formula; space group; theory; remark; energy of mixing ΔE_mix (reference states: SnS₂ and SnSe₂, both in space group Fd3̄m) [meV/atom]
Sn4Se5S3; Cm; PBEsol+D3(BJ); doubtful: it includes the strain energy of another functional's geometry; 2.453